Calculations on a Ga atom (bonded to 4 O; 3.16 Å from the defect) at an O vacancy (charge +2; the missing O was bonded to 1 In, 1 Ga and 1 Zn; nearest metals Ga at 2.3 Å, In at 2.5 Å, Zn at 2.7 Å, Ga at 2.7 Å and Ga at 3.2 Å) in a-InGaZnO<sub>4</sub> with r²SCAN (remark: such values missed their lab check; a learned potential made the glass) yield a quadrupole interaction constant C_Q of the ⁷¹Ga nucleus of -20.1 MHz and an asymmetry parameter η of the electric field gradient tensor of 0.44.